Computed values

## YAgTe2 (space group P212121)
LDA results
harmonic mean of the directional hole effective masses: 0.411 m_0

## CsF7InLu (space group Amm2, no. 38)
TPSS results
remark: doubtful
harmonic mean of the directional hole effective masses: 5.239 m_0

## Al2NbO8P (space group Cmmm, no. 65)
LDA results
harmonic mean of the directional hole effective masses: 1.795 m_0

## Na4Zr2Se3S3 (space group Cm)
GGA-PBEsol results
harmonic mean of the directional hole effective masses: 0.657 m_0
VRH shear modulus G: 15.27 GPa
VRH Young's modulus: 40.32 GPa
polycrystalline Poisson's ratio ν (Hill average): 0.320
longitudinal sound speed in the polycrystalline material: 3.982 km/s

## AsCo2O8P (space group P-1, no. 2)
r²SCAN+rVV10 results
remark: doubtful
harmonic mean of the directional hole effective masses: 4.539 m_0

## CdLi2Se2SnTe2 (space group Fmm2, no. 42)
r²SCAN results
remark: doubtful
harmonic mean of the directional hole effective masses: 0.432 m_0

## Cs2GeMgTe4 (space group I-42m, no. 121)
r²SCAN results
harmonic mean of the directional hole effective masses: 0.586 m_0

## Al7GaP8 (space group P3m1, no. 156)
GGA-PBEsol results
harmonic mean of the directional hole effective masses: 0.408 m_0
VRH shear modulus G: 44.83 GPa
VRH Young's modulus: 114.7 GPa
single-crystal elastic constant C11: 152.9 GPa
single-crystal elastic constant C12: 60.27 GPa

## FrCs3Br4 (space group Cmmm)
r²SCAN+D3(BJ)+SOC results
remark: doubtful
harmonic mean of the directional hole effective masses: 1.508 m_0

## Br5ClCs2Zr (space group Cm, no. 8)
WC results
remark: doubtful
harmonic mean of the directional hole effective masses: 1.442 m_0

## MgSe4Sr (space group I222, no. 23)
mTASK results
harmonic mean of the directional hole effective masses: 0.713 m_0

## CaSrNF (space group R3m)
GGA-PBEsol results
remark: doubtful
harmonic mean of the directional hole effective masses: 3.971 m_0

## BaNa4P2 (space group R-3m, no. 166)
r²SCAN+SOC results
harmonic mean of the directional hole effective masses: 0.872 m_0

## Cd3Te5Zn2 (space group Imm2, no. 44)
GGA-PBEsol results
harmonic mean of the directional hole effective masses: 0.171 m_0
VRH shear modulus G: 17.33 GPa
VRH Young's modulus: 45.99 GPa
polycrystalline Poisson's ratio ν (Hill average): 0.327
longitudinal sound speed in the polycrystalline material: 3.398 km/s

## NaAgCaSnS4 (space group I-4)
vdW-DF3-opt2 results
harmonic mean of the directional hole effective masses: 1.092 m_0

## Li5O4Tl (space group P2/m, no. 10)
r²SCAN results
remark: doubtful
harmonic mean of the directional hole effective masses: 1.522 m_0

## GeS4Sc2 (space group C2/m, no. 12)
r²SCAN results
harmonic mean of the directional hole effective masses: 0.812 m_0

## Li2Ta3Nb3O16 (space group C2)
r²SCAN+D3(BJ) results
harmonic mean of the directional hole effective masses: 1.883 m_0

## Na4Br3I (space group Pm-3m)
LDA results
harmonic mean of the directional hole effective masses: 0.791 m_0

## Li3OPSe3 (space group Cm, no. 8)
r²SCAN results
harmonic mean of the directional hole effective masses: 1.055 m_0

## Mg4P3Rb (space group P4/mmm, no. 123)
r²SCAN results
harmonic mean of the directional hole effective masses: 0.878 m_0

## Al6As2PSb3 (space group P3m1, no. 156)
r²SCAN results
harmonic mean of the directional hole effective masses: 0.278 m_0

## CdCl6KSb (space group P312, no. 149)
r²SCAN results
remark: doubtful
harmonic mean of the directional hole effective masses: 5.552 m_0

## C4Si3Ti (space group Cm, no. 8)
r²SCAN results
harmonic mean of the directional hole effective masses: 0.932 m_0